Computed values

formula  space group  case  functional  remark  electron band mass [m0]
BaLi4Se3  #63  -  optPBE-vdW  -  0.63
ScAg3As2O8  #12  -  HSE  -  0.39
ZrFe2Ge  #225  -  r2SCAN+SOC  doubtful  1.08
CdZn4S2Se3  #119  -  GGA-PBEsol  -  0.11
SrCuSeF  #129  -1.5% biaxial strain in the (001) plane  GGA-PBEsol  -  0.24
AsSeI  P-1  on the lattice of AsSI  AK13  -  0.50
InAl6P7  #160  +1% uniaxial strain along [11-20]  r²SCAN  -  0.34
Ge3Bi2Te6  #166  +5.4% shear strain between [1-100] and [0001]  r2SCAN+rVV10  -  0.14
C4H4S2  P21  -  r2SCAN+rVV10  doubtful  4.88
PbSiO3 (lead(II) metasilicate)  #221  -  GAM  -  0.27
SrSbS4  #2  +3% biaxial strain in the (001) plane  GGA-PBEsol  -  0.44
Rb2SnClBr5  #107  -  rSCAN  -  0.43
Ga4Al2AsSb5  #5  -  GGA-PBEsol  -  0.03
Sc2GeS4  #227  -  HSE  -  0.60
BaScCuSe3  #63  -3% uniaxial strain along [100]  r²SCAN  -  0.64
GeH3BCl5NSi  #11  at 1 GPa  r2SCAN+D3(BJ)  -  2.32
CdSiN2  I-42d  -2.4% biaxial strain in the (001) plane  r²SCAN  -  0.33
HfCl4 (hafnium(IV) chloride)  #13  -  rVV10  -  2.36
hexaiodobenzene (periodobenzene)  -  -2.25% biaxial strain in the (001) plane, other dimensions held  r2SCAN+D3(BJ)  -  0.63
InSc2Al4N7  #160  -  r²SCAN  -  0.42
Bi2Si3O9  P63/m  -  r²SCAN  -  0.85
C4H9NO4Se  #7  at 4 GPa  HISS  -  1.65
SrCaSnPbTe4  #10  +3% uniaxial strain along [010]  HSE  -  0.21
AgCd2GaTe4  #121  -  GGA-PBEsol  -  0.05